{"compound": "LiCdWF8", "space_group": "I-4", "method": "r2SCAN+U", "valence band edge splitting ΔE_v between spin channels [eV]": 2.36, "opposite-spin conduction band edge above the CBM [eV]": 0.20}